Task: estimate the MS0 result for monoclinic FeZrScSiGe (space group No. 8).
Answer: mean density of states in a window of roughly ±0.4 eV centred on EF 0.608 states/eV per atom

Q: What does GGA-PBEsol give for Re substituting for Mn in MnAl (space group Pm-3m) (1 in 16)?
A: The mean density of states in a window of roughly ±0.4 eV centred on EF is 0.953 states/eV per atom, the DOS spin polarization near EF is -73.10 %, the total magnetization of the cell is 29.23 μ_B and the maximum site-projected spin moment is 2.081 μ_B.

Q: What does HISS give for a Sc-on-Ti substitution (6-fold site) in cubic NiTi2 (space group No. 227) (1/16 substitution)?
A: The mean density of states in a window of roughly ±0.4 eV centred on EF is 0.485 states/eV per atom.

Task: estimate the TM result for rhombohedral CuY8Te4Se3 (space group No. 166).
Answer: mean density of states in a window of roughly ±0.4 eV centred on EF 0.484 states/eV per atom

Task: estimate the SOGGA result for tetragonal InNi5P (space group No. 123).
Answer: mean density of states in a window of roughly ±0.4 eV centred on EF 0.415 states/eV per atom

Q: What does HSE06 hybrid DFT give for tetragonal Al2NiIr2MnHf2 (space group No. 115)?
A: The mean density of states in a window of roughly ±0.4 eV centred on EF is 0.263 states/eV per atom.

Task: estimate the BEEF-vdW result for monoclinic Rh2MnTeO8 (space group No. 10).
Answer: mean density of states in a window of roughly ±0.4 eV centred on EF 0.406 states/eV per atom, DOS spin polarization near EF 0.70 % and maximum site-projected spin moment 2.470 μ_B

Q: What does rev-vdW-DF2 give for a neutral vacancy on the Sc sublattice (6-fold site) in monoclinic CoSc2Si2 (space group No. 12) (cell size N_atoms = 30)?
A: The mean density of states in a window of roughly ±0.4 eV centred on EF is 0.650 states/eV per atom.

Task: estimate the HSE06 hybrid DFT result for a neutral vacancy on the Ni sublattice (site 2 of 4) in monoclinic Ni4PtIr3Si8 (space group No. 6) (cell size N_atoms = 32).
Answer: mean density of states in a window of roughly ±0.4 eV centred on EF 0.190 states/eV per atom

Q: What does r2SCAN meta-GGA give for HfFePd6 (space group P4/mmm)?
A: The mean density of states in a window of roughly ±0.4 eV centred on EF is 0.499 states/eV per atom, the DOS spin polarization near EF is -20.10 % and the maximum site-projected spin moment is 3.687 μ_B.

Task: estimate the DFT-LDA result for orthorhombic GaAlNi5Mn (space group No. 42).
Answer: mean density of states in a window of roughly ±0.4 eV centred on EF 0.771 states/eV per atom, DOS spin polarization near EF 13.04 % and maximum site-projected spin moment 3.217 μ_B

Q: What does HSE06 hybrid DFT give for a neutral Ge vacancy (5-fold site) in SrIrGe3 (space group I4mm) (25-atom cell)?
A: The mean density of states in a window of roughly ±0.4 eV centred on EF is 0.311 states/eV per atom.

Q: What does DFT-LDA give for a neutral vacancy on the Ni sublattice in tetragonal Al4Ni (space group No. 139) (cell size N_atoms = 45) (remark: doubtful)?
A: The mean density of states in a window of roughly ±0.4 eV centred on EF is 0.381 states/eV per atom.

Task: estimate the GGA-PBEsol result for a Ta-on-Y substitution in tetragonal HfY2N3 (space group No. 139) (1/10 substitution).
Answer: mean density of states in a window of roughly ±0.4 eV centred on EF 0.210 states/eV per atom

Q: What does GGA-PBEsol give for a Co-on-In substitution in rhombohedral InAgSe2 (space group No. 166) (1/7 substitution)?
A: The mean density of states in a window of roughly ±0.4 eV centred on EF is 0.274 states/eV per atom.

Q: What does r2SCAN+SOC give for a neutral vacancy on the Pt sublattice (site 5 of 5) in orthorhombic Cu5Pt7 (space group No. 25) (cell size N_atoms = 36)?
A: The mean density of states in a window of roughly ±0.4 eV centred on EF is 0.708 states/eV per atom.